* InGeBr3 (space group R-3): MACE-MPA-0 (machine-learned potential) (remark: doubtful: it relaxed to a cell whose proportions differ from the given one's by over 8%) C11 2.55 GPa, C12 2.40 GPa, C13 2.21 GPa, C33 1.15 GPa, C44 1.34 GPa
* MgMnAu2 (space group Fm-3m), (110) surface, 4.5 Å film: DFT-HSE06 (remark: doubtful: the result may have an error that comes from the set-up or the analysis) maximum atom-resolved spin moment 4.556 μ_B
* HfIrGe (space group P63mc), (10-10) surface, 11.0 Å film: DFT-r2SCAN (remark: doubtful: the cells may differ in a second way, such as a distortion that only some of them made, so their differences needn't come from the stated change) surface energy γ 1.9 J m⁻²
* Hf4Zr8Ag3Au intermetallic (space group I4/mmm): SCAN+rVV10 (remark: doubtful: it includes the strain energy of another functional's geometry) E_form -0.2 eV/atom